When Y-substituted wurtzite AlN (33.3% cation-site substitution) (stress-free, Al32Y16N48 SQS supercell, one configuration) is calculated with r2SCAN+rVV10, the effective coordination number of aluminum is 3.9, the mean bond length around Al is 1.922 angstrom, the effective coordination number of yttrium is 4.1, the mean bond length around Y is 2.228 angstrom, the effective coordination number of nitrogen is 3.4 and the mean bond length around N is 1.967 angstrom. When N in an interstitial position (N_{i}) in monoclinic InGaZnO4 (IGZO) (P2/m) (Ga and Zn ordered in rows, charge +1, spin 1, about Cs symmetry, nucleus: In with 6 O at 2.10 to 2.31 Å, 2.95 Å from the atom with the most spin) is calculated with HSE06 (remark: this charge is never the stable one), the e²Qq/h of ¹¹⁵In is 207 MHz, the EFG asymmetry parameter η is 0.20, the integrated spin magnetization in the atom's Voronoi volume is 0.007 electrons, the s-orbital spin population in the atom's PAW sphere is 0.002 electrons, the N_p↑ − N_p↓ in the atom's PAW sphere is 0.004 electrons and the d-orbital spin population in the atom's PAW sphere is 0.004 electrons. We ran transition-state theory on r2SCAN+rVV10 on HfCl4 adsorbed on a full inhibitor layer of butanethiol (bound by BuSH → C4H9S* + ½ H2; 5.4 per nm²) on bare Pt(111) (1.67 nm² cell, gas at 10 Pa) (remark: not checked against measurements; with estimated vibrations) and found that its log10 θ_eq of the intact molecule at 250 °C, neglecting reactions is -9.7. When wurtzite ZnO ((0001) film at -3% biaxial strain, uniform polarization reversal through the layered hexagonal structure) is calculated with HSE06 on r2SCAN+rVV10 geometries, the calculated energy band gap (at the transition state) is 2.85 eV. We ran r2SCAN+rVV10 on F/Ir(111) with 1.3 F atoms nm⁻² adsorbed on the originally clean surface (surface unit cell of 0.76 nm²) and found that its average Bader charge, before surface modification, on surface Ir atoms that receive 1 added F is -0.07 e, its mean net atomic charge (Bader) after modification, surface Ir with 1 added F neighbors is 0.34 e, its average initial length of the Ir–Ir back bonds left unbroken by the modification, for surface Ir atoms that bond to 1 added F is 2.699 angstrom and its mean Ir–Ir back-bond length after modification, intact back bonds of surface Ir bonded to 1 added F is 2.724 angstrom. We ran r2SCAN ΔSCF on r2SCAN+rVV10 geometries on a Hf atom (bonded to 2 Cl and 10 C) of intact adsorbed HfCp2Cl2 on uncovered (111) face of copper (θ = 1.14 nm⁻²) (remark: its lab check passed, but had no case like this; its calibration, in a metal, may not carry over; a charge-transfer final state, so the main line may lie higher; less sure for a transition metal in a compound) and found that its Fermi-referenced Hf 4f7/2 XPS binding energy calibrated to a single measured peak is 16.35 eV. When Lu-substituted wurtzite GaN (16.7% cation-site substitution) (uniform switching path through layered-hexagonal, (0001) film, ε_biax = +3%, one quasirandom Ga40Lu8N48 cell) is calculated with r2SCAN+rVV10, the transition-state volume per cation is 23.36 Å3, the c/a (TS) is 1.418 and the calculated energy band gap (at the transition state) is 1.69 eV. We ran transition-state theory on optB88-vdW//r2SCAN+rVV10 on the reaction PH3 → PH2* + H* (opening one of the surface's Si-Si bonds) on Si(110):H with one Si–H bond per top-layer atom (cell footprint 1.25 nm², gas pressure set to 10 Pa) (remark: r2SCAN+rVV10 missed its lab check on sticking probabilities) and found that its Arrhenius E_a of the reaction from the adsorbed state at 250 °C is 1.83 eV, its log10[k(250 °C)/s⁻¹] for the adsorbed precursor state reacting is -6.7, its log10 k_r (reverse reaction, k_r in s⁻¹) at 250 °C is -1.5 and its log10 of the one-way (forward) rate per site in s⁻¹ at 250 °C, with no reverse reaction is -14.5. We ran rev-vdW-DF2 on H2 on Si-terminated tetragonal MoSi2(112) with 16.9 preadsorbed Si atoms/nm² (1.24 nm² surface supercell) (remark: the surface itself rearranges; the layer rearranges into a lower form than its reference; the layer has a lower arrangement that the search missed) and found that its net Bader charge of the adsorbate is -0.02 e, its adsorbate-induced work function change is 0.00 eV and its highest-frequency harmonic mode of the adsorbate is 4229 cm⁻¹. We ran r2SCAN+rVV10 on the β-Si3N4(10-10) surface bearing 4.5 NH2 and 4.5 NH per nm², with adsorbed HfCl4 (molecular adsorbate, areal density 0.76 nm⁻²) (remark: not checked against measurements) and found that its E_ad (negative values indicate attraction to the surface) is -2.13 eV. When a free-standing wire, 1.47 nm across and running along [100], of cubic RuAl (ruthenium aluminide) (Pm-3m) (38 atoms/cell, cell formula Al19Ru19) is calculated with PBEsol on rescaled r2SCAN geometries (remark: not checked against measurements), the energy per atom relative to the bulk crystal at 0 K is 0.631 eV atom⁻¹ and the excess energy per unit nominal surface area at 0 K is 2.81 J/m2. We ran RPBE-D3//r2SCAN+rVV10 on atomic Cl adsorbed on hydroxylated hexagonal La2O3(0001), with 10.0 OH per nm² (θ = 0.83 nm⁻²) (remark: not checked against measurements; one of several forms of this termination; the surface is metastable, as it has a lower form) and found that its E_ad (negative values indicate attraction to the surface) is -2.08 eV and its ΔE_ads relative to ½ Cl2(g) is -0.79 eV. We ran DD-PBE0 on r2SCAN geometries on an extra Mg atom in OSG (SiCOH) with a CH3:Si ratio of 1:3 (electron chemical potential at midgap) (remark: not checked against measurements; the glass is a bond-switching model) and found that its thermodynamically stable charge state is 2 e. When the reaction [C6H6N]* + MoOCl4 → Cl* + [C6H6N]MoOCl3 at a full inhibitor layer of aniline (bound by aniline + OH* → C6H6N* + H2O; 4.5 per nm²) on amorphous Al2O3 surface with an OH density of 7.2 nm⁻² (1.11 nm² surface unit cell) is calculated with optB88-vdW//r2SCAN+rVV10 (remark: not checked against measurements; a higher saddle may lie on the way; from a constrained structure, not a true saddle; one patch of a glass that a learned potential made; the adsorbed precursor is ionized, so this holds only at about one per cell; the constraint may raise the top; the slab has a lower form), the activation energy from the adsorbed state is 3.70 eV. When an adatom of Ni on free-standing monolayer 1T-SnS2 is calculated with HSE06 (remark: such values missed their lab check), the (0/+) defect level above the top of the valence band is 1.62 eV, the (0/+) defect level below the bottom of the conduction band is 0.90 eV, the (+1/0) charge transition level relative to the vacuum level is -5.82 eV, the (−/0) defect level above the top of the valence band is 2.70 eV, the (−/0) defect level below the bottom of the conduction band is -0.17 eV and the (0/-1) charge transition level relative to the vacuum level is -4.75 eV. We ran ωB97X-D3(BJ) on gaseous ReO3F⁺ (doublet, cation of: fluorotrioxorhenium) and found that its largest O–Re–O bond angle is 108 degrees.